DFT results

SiCl3N(C(CH3)(NCH(CH3)2))(CH(CH3)2)* decomposition to SiCl3* and iPr-amd* on NiSi(111) with Ni/Si termination, iPr-amd: N,N'-diisopropylacetamidinate
functional: harmonic transition-state theory on r2SCAN+rVV10//rev-vdW-DF2
remark: the same calculation in rev-vdW-DF2 missed its lab check on barriers; a lower, chelated state may have been missed; only an estimate, as no saddle converged
log10 of the forward rate constant in s⁻¹ (200 °C): 0.6
log10 of the forward rate constant in s⁻¹ (300 °C): 2.8
log10 of the forward rate constant in s⁻¹ (400 °C): 4.3

loss of one O atom from adsorbed MoOBr to the Mo(111) surface, leaving MoBr* and O*
functional: harmonic transition-state theory on rev-vdW-DF2
remark: this method missed its lab check on barriers
log10 of the forward rate constant in s⁻¹ (200 °C): 5.0
log10 of the forward rate constant in s⁻¹ (300 °C): 6.4
log10 of the forward rate constant in s⁻¹ (400 °C): 7.4
log10 of the backward rate constant in s⁻¹ (300 °C, per site at unit coverages): 7.1

reaction Ni(tmeda)Cl2* → NiCl2* + tmeda* on Al/Ni-terminated NiAl(110), tmeda: tetramethylethylenediamine
functional: harmonic transition-state theory on r2SCAN+rVV10//rev-vdW-DF2
remark: the same calculation in rev-vdW-DF2 missed its lab check on barriers; may be bound too weakly, as this method favours another spin; the path may rise further; only an estimate, as no saddle converged
log10 of the forward rate constant in s⁻¹ (200 °C): 8.6
log10 of the forward rate constant in s⁻¹ (300 °C): 9.4
log10 of the forward rate constant in s⁻¹ (400 °C): 10.0
log10 of the backward rate constant in s⁻¹ (300 °C, per site at unit coverages): 5.9
log10 of the reaction probability per collision from the gas (300 °C): 0.0

reaction Si2H6* → 2 SiH3* on Si-terminated C54-TiSi2(111) precovered with 3.7 N(CH3)2 per nm², 1.36 nm² cell
functional: harmonic transition-state theory on RPBE//rev-vdW-DF2
remark: an adsorbed state may be short-lived; it may split as it lands; the layer rearranges into a higher form than its reference, and a lower one may exist; the reactant is unbound in this method, so this means little
log10 of the forward rate constant in s⁻¹ (200 °C): -6.6
log10 of the forward rate constant in s⁻¹ (300 °C): -3.6
log10 of the forward rate constant in s⁻¹ (400 °C): -1.5

the reaction Ru(C2H5)Cp(CO)2* → Ru(cyclo[CCHCHCHCH])(C2H5)(CO)2* + H* on Ru(0001) precovered with 1.3 (Cp) per nm², 1.59 nm² cell
functional: harmonic transition-state theory on RPBE//rev-vdW-DF2
remark: may be too fast, as any rise to the separated fragments isn't counted
log10 of the forward rate constant in s⁻¹ (200 °C): 8.4
log10 of the forward rate constant in s⁻¹ (300 °C): 9.0
log10 of the forward rate constant in s⁻¹ (400 °C): 9.5
log10 of the reaction probability per collision from the gas (300 °C, if the layer doesn't block it): -8.4

splitting of CoH(PF3)2* into CoH(PF3)* and PF3* on the CoSi2(111) surface with silicon as the outermost layer
functional: harmonic transition-state theory on RPBE//rev-vdW-DF2
log10 of the forward rate constant in s⁻¹ (200 °C): 5.7
log10 of the forward rate constant in s⁻¹ (300 °C): 6.9
log10 of the forward rate constant in s⁻¹ (400 °C): 7.7
log10 of the backward rate constant in s⁻¹ (300 °C, per site at unit coverages): -1.8

surface reaction cyclo[C(CH2CH3)(SiCl3)CHCHCHCH]* → cyclo[C(CH2CH3)(SiCl2)CHCHCHCH]* + Cl* over the Si-terminated (111) plane of NiSi2
functional: harmonic transition-state theory on rev-vdW-DF2
remark: this method missed its lab check on barriers
log10 of the forward rate constant in s⁻¹ (200 °C): 0.1
log10 of the forward rate constant in s⁻¹ (300 °C): 2.5
log10 of the forward rate constant in s⁻¹ (400 °C): 4.1
log10 of the backward rate constant in s⁻¹ (300 °C, per site at unit coverages): -5.2
log10 of the reaction probability per collision from the gas (300 °C): -8.9

C2H2(ads) → CHC(ads) + H(ads) on CoAl(110) with mixed Al/Co termination
functional: harmonic transition-state theory on r2SCAN+rVV10//rev-vdW-DF2
remark: the same calculation in rev-vdW-DF2 missed its lab check on barriers; the slab's lower magnetic state isn't used
log10 of the forward rate constant in s⁻¹ (200 °C): 1.9
log10 of the forward rate constant in s⁻¹ (300 °C): 4.0
log10 of the forward rate constant in s⁻¹ (400 °C): 5.5
log10 of the backward rate constant in s⁻¹ (300 °C, per site at unit coverages): 5.2
log10 of the reaction probability per collision from the gas (300 °C): 0.0

CH3CH2CH2C(ads) → CH3CH2CHC(ads) + H(ads) on RhAl(110) with mixed Al/Rh termination
functional: harmonic transition-state theory on RPBE//rev-vdW-DF2
log10 of the forward rate constant in s⁻¹ (200 °C): 4.8
log10 of the forward rate constant in s⁻¹ (300 °C): 6.1
log10 of the forward rate constant in s⁻¹ (400 °C): 7.0
log10 of the backward rate constant in s⁻¹ (300 °C, per site at unit coverages): 5.2

H atom transfer from adsorbed SiHI3 to the Si-terminated (112) surface of tetragonal WSi2, leaving SiI3*
functional: harmonic transition-state theory on optB88-vdW//rev-vdW-DF2
remark: the same calculation in rev-vdW-DF2 missed its lab check on barriers; a pose with a barely broken bond is lower; further bonds break past the saddle
log10 of the forward rate constant in s⁻¹ (200 °C): 11.2
log10 of the forward rate constant in s⁻¹ (300 °C): 11.6
log10 of the forward rate constant in s⁻¹ (400 °C): 11.8

reaction RhCp(CO)2* → RhCp(CO)* + CO* on Rh(111)
functional: harmonic transition-state theory on optB88-vdW//rev-vdW-DF2
remark: the same calculation in rev-vdW-DF2 missed its lab check on barriers; it probably has a faster way to split
log10 of the forward rate constant in s⁻¹ (200 °C): 12.2
log10 of the forward rate constant in s⁻¹ (300 °C): 12.3
log10 of the forward rate constant in s⁻¹ (400 °C): 12.4
log10 of the backward rate constant in s⁻¹ (300 °C, per site at unit coverages): 8.3
log10 of the reaction probability per collision from the gas (300 °C): 0.0

the reaction CH3NH2* → CH2NH2* + H* on Si-terminated tetragonal MoSi2(112)
functional: harmonic transition-state theory on rev-vdW-DF2
remark: this method missed its lab check on barriers; the barrier may be too low, as DFT didn't follow the whole path
log10 of the forward rate constant in s⁻¹ (200 °C): -3.0
log10 of the forward rate constant in s⁻¹ (300 °C): -0.2
log10 of the forward rate constant in s⁻¹ (400 °C): 1.9
log10 of the backward rate constant in s⁻¹ (300 °C, per site at unit coverages): 0.1
log10 of the reaction probability per collision from the gas (300 °C): -6.5

loss of one P atom from adsorbed PCH3 to the surface, forming CH3* and P*, on Al-terminated CuAl2(001) (θ phase)
functional: harmonic transition-state theory on optB88-vdW//rev-vdW-DF2
remark: the same calculation in rev-vdW-DF2 missed its lab check on barriers
log10 of the forward rate constant in s⁻¹ (200 °C): 1.3
log10 of the forward rate constant in s⁻¹ (300 °C): 3.4
log10 of the forward rate constant in s⁻¹ (400 °C): 4.8
log10 of the backward rate constant in s⁻¹ (300 °C, per site at unit coverages): -2.1

the reaction (Cp)* → cyclo[CCHCHCHCH]* + H* on Al/Sc-terminated Al3Sc(111)
functional: harmonic transition-state theory on RPBE//rev-vdW-DF2
log10 of the forward rate constant in s⁻¹ (200 °C): -4.0
log10 of the forward rate constant in s⁻¹ (300 °C): -1.0
log10 of the forward rate constant in s⁻¹ (400 °C): 1.0
log10 of the backward rate constant in s⁻¹ (300 °C, per site at unit coverages): 1.2

the reaction SiF3I* → SiF3* + I* on Si-terminated NbSi2(10-12)
functional: harmonic transition-state theory on RPBE//rev-vdW-DF2
remark: the reactant is unbound in this method, so this means little
log10 of the forward rate constant in s⁻¹ (200 °C): 10.0
log10 of the forward rate constant in s⁻¹ (300 °C): 10.4
log10 of the forward rate constant in s⁻¹ (400 °C): 10.7

reaction SiC* → C* + Si* on Si-terminated MnP-type RhSi(011) (axes b < a < c)
functional: harmonic transition-state theory on rev-vdW-DF2
remark: this method missed its lab check on barriers; the surface itself rearranges
log10 of the forward rate constant in s⁻¹ (200 °C): 9.5
log10 of the forward rate constant in s⁻¹ (300 °C): 10.1
log10 of the forward rate constant in s⁻¹ (400 °C): 10.5